1. Na3Ag5Se4 [P-43m, No. 215]: DFT (PBEsol) (remark: doubtful: it includes the strain energy of another functional's geometry) energy of mixing from Na2Se and Ag2Se in the Fm-3m structure -4.755 meV/atom